{"formula": "K2BeTiO4", "sg": "P21", "xc": "DFT (r2SCAN)", "magnetization M [μ_B/atom]": 0.0}